Relaxed structures from a DFT study of the etch step (*Ge)2(*GeH)GeBr + HBr(g) → (*Ge)(*GeH)GeBr2 + *GeH (HBr breaking the Ge-Ge back bond) on Ge(100)-(2×1), with one H on each dimer atom

They can include metastable forms, forms that only their symmetry keeps from distorting, and reference structures, such as a clean host or a free molecule. Many lattices were held, and may come from another functional. Learned potentials proposed many of the starting structures, and made any amorphous part.

A slab (2 Br, 56 Ge and 24 H atoms), relaxed in r2SCAN+rVV10 with the first 32 atoms held:
82
Lattice="11.3135 0 0 0 11.3135 0 0 0 25" pbc="T T F"
H 3.677 0.849 6.007
H 9.331 0.846 6
H 4.808 1.98 6.007
H 10.467 1.982 6
H 0.846 3.674 6
H 6.505 3.677 6.007
H 1.982 4.811 6
H 7.637 4.808 6.007
H 3.674 6.503 6
H 9.334 6.505 6.007
H 4.811 7.639 6
H 10.465 7.637 6.007
H 0.849 9.334 6.007
H 6.503 9.331 6
H 1.98 10.465 6.007
H 7.639 10.467 6
Ge 2.828 0 6.937
Ge 8.485 0 6.937
Ge 0 2.828 6.937
Ge 5.657 2.828 6.937
Ge 2.828 5.657 6.937
Ge 8.485 5.657 6.937
Ge 0 8.485 6.937
Ge 5.657 8.485 6.937
Ge 1.414 1.414 8.352
Ge 7.071 1.414 8.352
Ge 4.243 4.243 8.352
Ge 9.899 4.243 8.352
Ge 1.414 7.071 8.352
Ge 7.071 7.071 8.352
Ge 4.243 9.899 8.352
Ge 9.899 9.899 8.352
Ge 5.666 0.014 9.758
Ge 11.284 0.024 9.76
Ge 8.495 2.804 9.766
Ge 2.816 2.851 9.776
Ge 0.045 5.626 9.764
Ge 5.632 5.67 9.766
Ge 2.851 8.446 9.759
Ge 8.463 8.51 9.757
Ge 4.256 1.446 11.14
Ge 7.049 4.225 11.111
Ge 9.914 7.064 11.069
Ge 1.409 9.885 11.067
Ge 7.072 9.943 11.216
Ge 9.888 1.419 11.261
Ge 1.443 4.241 11.294
Ge 4.244 7.055 11.27
Ge 8.496 5.646 12.415
Ge 0.005 8.471 12.446
Ge 2.816 11.296 12.426
Ge 5.67 2.849 12.576
Ge 5.648 8.549 12.637
Ge 11.3 2.832 12.719
Ge 8.481 11.306 12.726
Ge 2.86 5.651 12.81
Ge 7.191 7.096 13.844
Ge 1.439 1.275 13.963
Ge 9.804 4.342 14.012
Ge 1.314 7.148 14.039
Ge 9.964 9.785 14
Ge 4.142 9.962 13.983
Ge 6.991 1.442 14.092
Ge 4.272 4.077 14.207
H 6.241 6.081 14.515
Ge 5.086 0.455 15.316
Ge 3.245 2.156 15.314
Ge 10.752 6.196 15.297
Ge 8.973 7.949 15.272
Ge 2.293 9.008 15.277
Ge 0.502 10.75 15.261
Ge 8.115 3.216 15.379
Ge 6.018 4.439 16.03
H 2.756 2.483 16.736
H 8.703 2.721 16.718
H 11.116 5.804 16.746
H 8.556 8.369 16.694
H 2.691 8.649 16.725
H 0.127 11.168 16.701
H 5.437 11.289 16.737
Br 5.99 6.435 17.28
Br 5.529 2.988 17.854
